[HSE06 hybrid DFT] orthorhombic As4In5Sb (100) surface (Imm2, no. 44), 6.6 Å slab: electron affinity = 4.27 eV
[HISS] rhombohedral F6MgPd (10-10) surface (R-3, no. 148), 4.3 Å slab: electron affinity = 8.05 eV
[SG4] tetragonal Br2Cl4PdTl2 (100) surface (I4/mmm, no. 139), 10.4 Å slab: electron affinity = 5.95 eV
[HISS+SOC] orthorhombic F6HgPb2 (100) surface (Immm, no. 71), 8.2 Å slab: electron affinity = 2.81 eV